DFT results

Formula & Symmetry & System & measured & Functional & Remark & Result \\
\hline
Mg$_{3}$ZnSe$_{3}$Te & Pm, no. 6 & - & - & DFT-r2SCAN & - & density 3.861 g/cm³; mean distance to the nearest neighbour 2.542 Å; lattice constant a 6.899 Å; lattice constant b 4.260 Å; lattice constant c 7.357 Å; β of the conventional cell 90.29 ° \\
LiGeBiTe$_{3}$ & P3m1, no. 156 & - & - & DFT-PBEsol & - & volume 28 Å³ per atom \\
Na$_{2}$CuF$_{4}$ & P2$_{1}$/c, no. 14 & -1.2% biaxial strain in the (010) plane & - & DFT-PBEsol & - & computed band gap 0.8 eV \\
SrMg4O5 & C2/m & +1.5% biaxial strain in the (001) plane & - & PET-OMat-S (machine-learned potential) & - & volume 12 Å³ per atom \\
Mo3As & Pm-3n & on the lattice of Cr3As & - & DFT-r2SCAN & - & mean distance to the nearest neighbour 2.334 Å; mean distance from the Mo site to its 14 nearest neighbours 2.635 Å \\
BeZnSeTe & Pmm2, no. 25 & - & - & DFT-HSE06 & - & computed band gap 2.3 eV \\
IrCu$_{4}$Al$_{5}$ & P4/mmm, no. 123 & - & - & DFT (LDA) & - & density of states within about 0.2 eV of the Fermi level 0.291 states/eV per atom \\
Y$_{2}$TeS & R3m, no. 160 & - & - & DFT-r2SCAN & - & density of states within about 0.2 eV of the Fermi level 0.176 states/eV per atom; mean Fermi velocity 3.282 10⁵ m/s; shear modulus (Hill average) 48.96 GPa; Young's modulus (Hill average) 121.8 GPa; energy relative to the P63/mmc structure 15.37 meV/atom; Poisson's ratio (Hill average) 0.244 \\
MnNiCd6 & I4/mmm & at 12 GPa & - & OFR2 & - & computed band gap 0.0 eV \\
Ti2CoAg & I4/mmm & - & - & DFT-PBEsol & - & net magnetic moment 0.1 μB per atom \\
Hf$_{4}$CO & I4$_{1}$md, no. 109 & - & - & MS-B86bl & doubtful: it includes the strain energy of another functional's geometry & energy relative to the Cmmm structure -3.03 meV/atom \\
ferroelectric LiNbO3 & R3c & +6.75% shear strain between [0001] and [11-20] & unstrained LiNbO3 (R3c): smallest direct gap 3.9 eV (single crystal, 298 K, direct transition) & DD-r2SCANH & - & computed smallest direct gap 5.620 eV \\
wolframite-type InTaO$_{4}$ & - & +0.5% biaxial strain in the (001) plane & - & DFT-r2SCAN & - & hole mass (harmonic mean over directions) 2.006 m_e; energy relative to the unstrained cell 0.505 meV/atom; mean in-plane stress, positive in tension 1.494 GPa \\
LiAgAl$_{2}$Se$_{4}$ & I$\bar{4}$2m, no. 121 & - & - & DFT (LDA) & doubtful: it includes the strain energy of another functional's geometry & formation energy -0.8 eV per atom \\
C$_{4}$H$_{10}$N$_{2}$S$_{4}$ & P2$_{1}$/c, no. 14 & at 6 GPa & - & r2SCAN+D3(BJ) & - & lowest optical phonon at the zone centre (negative if imaginary) 55.51 cm⁻¹ \\
TaCu & Pm$\bar{3}$m, no. 221 & - & - & BLYP & - & density of states within about 0.2 eV of the Fermi level 0.550 states/eV per atom; mean Fermi velocity 3.619 10⁵ m/s \\
K4AuCuAsP & Cm & - & - & DFT-HSE06 & - & mean electron effective mass 0.41 electron masses \\
AgYS$_{2}$O$_{8}$ & C2/m, no. 12 & - & - & DFT-r2SCAN & - & mean electron effective mass 0.66 electron masses \\
MgPb4S5 & R-3m & -1.5% uniaxial strain along [11-20] & - & DFT-r2SCAN & - & computed band gap 0.5 eV \\
BaIr$_{2}$Ga$_{5}$ & Immm, no. 71 & - & - & optPBE-vdW & - & density of states within about 0.2 eV of the Fermi level 0.464 states/eV per atom \\
AuHg$_{2}$InS$_{4}$ & Pmn2$_{1}$, no. 31 & - & - & MACE-MPA-0+D3(BJ) (machine-learned potential) & without LO-TO splitting & highest zone-center phonon frequency 325 cm⁻¹ \\
MnGaO$_{3}$ & P6$_{3}$/mmc, no. 194 & - & - & SCAN+rVV10 & doubtful: it includes the strain energy of another functional's geometry & formation energy -2.1 eV per atom \\
Au$_{2}$PdSn$_{4}$ & R$\bar{3}$m, no. 166 & - & - & HSE03+SOC & - & volume 23 Å³ per atom \\
CoSn & C2/m, no. 12 & - & - & PBEsol+DMFT & - & largest lasting moment of a d shell in the paramagnet 0.258 μB; largest instantaneous moment of a d shell 1.396 μB; mass enhancement of the quasiparticles 1.503 \\
HfNbS$_{4}$ & P$\bar{3}$m1, no. 164 & on the lattice of HfNbSe4 & - & TASK & - & density of states within about 0.4 eV of the Fermi level 0.366 states/eV per atom \\
SnSe & Pm$\bar{3}$m, no. 221 & on the lattice of PbSe & - & DFT-HSE06 & - & density of states within about 0.2 eV of the Fermi level 0.358 states/eV per atom; mean Fermi velocity 6.175 10⁵ m/s \\
Ge$_{2}$H$_{7}$N$_{3}$O$_{2}$ & P$\bar{1}$, no. 2 & - & - & r2SCAN+D3(BJ) & - & density 2.530 g/cm³; mean distance to the nearest neighbour 1.309 Å; lattice constant a 4.618 Å; lattice constant b 6.723 Å; lattice constant c 10.09 Å; mean distance from the Ge site to its 2 nearest neighbours 1.520 Å \\
LiO2Br & P42/ncm & on the lattice of LiO2Cl & - & SevenNet-l3i5+D3(BJ) (machine-learned potential) & - & elastic constant C44 12.65 GPa; Poisson's ratio (Hill average) 0.380 \\
ZnBe$_2$BaB$_2$O$_6$F$_2$ & P-3, no. 147 & at 2 GPa & - & SevenNet-l3i5 (machine-learned potential) & - & volume 10 Å³ per atom \\
FeCo$_{6}$Ga$_{3}$ & P2$_{1}$/m, no. 11 & +1.5% uniaxial strain along [100] & - & DFT-PBEsol & - & density of states within about 0.4 eV of the Fermi level 0.846 states/eV per atom; spin polarisation near the Fermi level -41.66 %; largest spin moment on one atom 2.760 μB; energy relative to the unstrained cell 1.573 meV/atom; uniaxial stress, positive in tension 2.965 GPa \\
Mn$_{2}$TiS$_{4}$ & Cm, no. 8 & -1.6% biaxial strain in the (001) plane & - & WC & - & computed band gap 0.0 eV \\
Sc4RhCo2Hg & R-3m & +2.4% biaxial strain in the (0001) plane & - & DFT-PBEsol & - & density of states within about 0.2 eV of the Fermi level 0.667 states/eV per atom; spin polarisation near the Fermi level -4.36 %; largest spin moment on one atom 0.529 μB; energy relative to the unstrained cell 10.37 meV/atom; mean in-plane stress, positive in tension 4.062 GPa \\